DFT results

According to HSE06, a Cd-for-Sc substitution in wolframite-type scandium orthotantalate (site fraction 1/4) has a total spin magnetic moment of the cell of 1 Bohr magnetons and a maximum spin magnetic moment on a single atom of 0.233 Bohr magnetons.
According to HSE06, the (100) surface of RbAgO2 (Cmcm) (4.6 Å film) has an E$_{vac}$ − E$_{VBM}$ of 4.47 eV.
According to vdW-DF-cx, a S-for-N substitution (next to 4 Al) in orthorhombic ordered Sc$_{0.4}$Al$_{0.6}$N (Imm2, orthorhombic) (site fraction 1/25) (remark: doubtful: it includes the strain energy of another functional's geometry) has an energy of substitution of 1.80 eV.
At the PBEsol level, CoPt3Ni2 (Cmmm) shows a lowest Γ-point phonon frequency excluding acoustic modes (imaginary reported as negative) of 84.19 cm-1.
At the r²SCAN level, tetragonal YBiS (P4/nmm, tetragonal) shows a volume of 25.6 Å³/atom.
At the HSE06 level, a neutral Ta vacancy in tetragonal strontium metatantalate (SrTa$_2$O$_6$) (P4/mmm, tetragonal) (36-atom supercell) shows a calculated E$_{gap}$ (HOMO-LUMO) of 2.699 eV, a total spin magnetic moment of the cell of 1 Bohr magnetons and a maximum spin magnetic moment on a single atom of 0.307 Bohr magnetons.
At the PET-OMat-S (machine-learned potential) level, orthorhombic CdZn$_4$S$_2$Se$_3$(100) surface (Imm2, orthorhombic) (7.9 Å thick film) shows an E$_{surf}$ of 0.30 J/m2.
At the PET-MAD-S 1.6 (machine-learned potential) level, hexagonal BaMo$_3$Te$_3$ (P6$_3$/m, hexagonal) shows a polycrystalline shear modulus in the Voigt-Reuss-Hill approximation of 24.62 GPa, a VRH-averaged elastic modulus E of 62.18 GPa, an elastic tensor component C$_{11}$ of 59.72 GPa, an elastic tensor component C$_{12}$ of 28.38 GPa, an elastic tensor component C$_{13}$ of 26.82 GPa and an elastic tensor component C$_{33}$ of 129.2 GPa.
At the r²SCAN level, a neutral La vacancy in La2AgBi (P4/mmm) (32-atom cell) shows a density of electronic states g(E) within roughly 0.4 eV on either side of the Fermi level of 0.799 states/eV per atom.
According to PBEsol, rhombohedral lead metastannate (PbSnO$_3$) (R3c, rhombohedral) has a K$_0$ of 131 GPa.
According to PBEsol, monoclinic FrCuAs(010) surface (C2/m, monoclinic) (4.1 Å thick film) has a work function of 2.97 eV.
According to PET-MAD-S 1.6+D3(BJ) (machine-learned potential), a Bi-for-Te substitution (site 6 of 6) in monoclinic Be$_2$HgZn$_3$Te$_6$ (Cm, monoclinic) (site fraction 1/18) has an energy of substitution of 2.10 eV.
At the r²SCAN level, a P-for-S substitution in monoclinic Ag$_3$SbS$_2$Se$_2$ (C2, monoclinic) (site fraction 1/8) shows a unit-cell parameter a of 13.19 Å, a b-axis lattice constant of 5.877 Å, a cell parameter along the c axis of 5.912 Å, an average distance from the impurity site to the 4 nearest atoms of 2.421 Å and a change in average atomic volume of -0.118 %.
At the r²SCAN+SOC level, rhombohedral CaPtAl$_2$(11$\bar{2}$0) surface (R3m, rhombohedral) (10.8 Å thick film) (remark: doubtful: it includes the strain energy of another functional's geometry) shows an E$_{surf}$ of 1.25 J/m2.
At the HSE06 level, V substituting for Cu in 2H-ScCuO2 (P63/mmc) (12.5% V) shows a calculated E$_{gap}$ (HOMO-LUMO) of 0.929 eV, a total spin magnetic moment of the cell of 2 Bohr magnetons and a maximum spin magnetic moment on a single atom of 1.551 Bohr magnetons.
According to r²SCAN+SOC, cubic RhPt$_3$ (Pm$\bar{3}$m, cubic) has a density of electronic states g(E) within roughly 0.2 eV on either side of the Fermi level of 1.565 states/eV per atom and a mean Fermi velocity ⟨v$_F$⟩ of 3.247 10⁵ m/s.
At the r²SCAN level, a Lu-for-Y substitution (site 2 of 2) in hexagonal yttrium indate (YInO$_3$) (P6$_3$cm, hexagonal) (site fraction 1/6) shows an energy of substitution of 0.25 eV.
According to SOGGA, tetragonal Sc$_2$Pd$_{12}$BiSb (I4/mmm, tetragonal) has a volume of 15.6 Å³/atom.
According to optPBE-vdW, tetragonal Hf$_3$Zn$_2$(101) surface (P4/mmm, tetragonal) (12.7 Å thick film) has a density of electronic states g(E) within roughly 0.2 eV on either side of the Fermi level of 0.861 states/eV per atom.
At the PBEsol level, a neutral Te vacancy (site 2 of 2) in rhombohedral La$_8$Ge$_3$AsTe$_4$ (R$\bar{3}$m, rhombohedral) (supercell size: 32 atoms, reference: pure elements) shows an E$_f$ of 4.06 eV.
According to PBEsol, orthorhombic Ta$_2$Ni$_3$Rh (Amm2, orthorhombic) (remark: doubtful: the cell and its end members may not have kept one structure) has a ΔE$_{mix}$ vs. Immm TaRh$_2$ and Immm TaNi$_2$ of -2.638 meV per atom.
According to PBEsol, tetragonal Rb$_2$NiBr$_4$Cl$_2$ (I4/mmm, tetragonal) has a density of electronic states g(E) within roughly 0.2 eV on either side of the Fermi level of 0.208 states/eV per atom, a polycrystalline shear modulus in the Voigt-Reuss-Hill approximation of 6.89 GPa, a VRH-averaged elastic modulus E of 17.79 GPa, an elastic tensor component C$_{11}$ of 25.91 GPa, an elastic tensor component C$_{12}$ of 4.99 GPa and an elastic tensor component C$_{13}$ of 10.78 GPa.
At the HSE06 level, monoclinic Cu$_2$Al$_2$STe$_3$ (C2, monoclinic) shows a calculated bandgap of 2.10 eV.
According to r²SCAN, orthorhombic Mg$_2$CuNiGe$_2$(010) surface (Ibam, orthorhombic) (6.2 Å thick film) has an average nearest-neighbor distance of 2.531 Å, a geometric slab thickness excluding atomic radii of 3.683 Å and a shortest interatomic contact of 2.436 Å.
According to SCAN, a Na-for-Ca substitution in tetragonal CaPt$_4$Si$_2$ (P4$_2$/mnm, tetragonal) (site fraction 1/4) (remark: doubtful: it includes the strain energy of another functional's geometry) has an energy of substitution of 1.65 eV.
At the PET-OMat-S (machine-learned potential) level, tetragonal BaAu$_3$Si (I4mm, tetragonal) shows an elastic tensor component C$_{44}$ of 25.29 GPa, a Poisson's ratio (Voigt–Reuss–Hill average) of 0.374, a longitudinal sound velocity v$_l$ (polycrystalline) of 2.963 km s⁻¹, a transverse sound velocity v$_t$ of the polycrystalline aggregate of 1.328 km s⁻¹ and a Debye temperature from elastic wave velocities of 156.5 K.
At the r²SCAN level, Nb substituting for Ti (next to 7 Co and 7 Ti) in Ti4Co3 (R-3) (1 in 16) (remark: doubtful) shows a unit-cell parameter a of 11.35 Å, a cell parameter along the c axis of 5.234 Å, an average distance from the impurity site to the 14 nearest atoms of 2.814 Å and a change in average atomic volume of 0.613 %.
According to TM, the (11$\bar{2}$0) surface of trigonal caesium hexafluoroplatinate(IV) (Cs$_2$PtF$_6$) (P$\bar{3}$m1, trigonal) (12.4 Å thick film) has an E$_{vac}$ − E$_{VBM}$ of 5.93 eV.
According to PBEsol, hexagonal Sc$_3$RuRh$_2$Ga$_3$(10$\bar{1}$0) surface (P$\bar{6}$2m, hexagonal) (18.9 Å thick film) has a work function of 3.96 eV.
At the TASK level, a two-dimensional structure of monoclinic tellurium(VI) oxide (TeO$_3$) (C2/m, monoclinic) (3 ML) shows an electron affinity of 5.88 eV.
According to PBEsol, neutral Zn on the Mg site in tetragonal MgPd$_5$Zn$_2$ (I4/mmm, tetragonal) (supercell size: 32 atoms, reference: pure elements) has an E$_f$ of 0.66 eV.
According to EAM (force field), Fe2Pt4Pd3 (C2/m) has a polycrystalline shear modulus in the Voigt-Reuss-Hill approximation of 68.94 GPa, a VRH-averaged elastic modulus E of 190.0 GPa, a Poisson's ratio (Voigt–Reuss–Hill average) of 0.378, a longitudinal sound velocity v$_l$ (polycrystalline) of 4.677 km s⁻¹, a transverse sound velocity v$_t$ of the polycrystalline aggregate of 2.072 km s⁻¹ and a Debye temperature from elastic wave velocities of 289.4 K.